Computed values

r²SCAN predicts that an In atom (bonded to 5 O at 2.04 to 2.30 Å) in low-density a-InGaZnO4 model with ρ = 5.53 g·cm⁻³ (defect-free, quenched sample 7) (remark: such values missed their lab check, which had only other elements; a learned potential made the glass) has a QCC C_Q for In-115 of -337 MHz and an EFG tensor asymmetry of 0.74.